crystal; symmetry; functional; density [g/cm3]; energy relative to competing phases [meV/atom]; energy of cohesion [eV/atom]; density of states at the Fermi level [per eV per atom]
cubic InLuNi4; F-43m; r2SCAN; 10.51; -35; 4.61; 0.77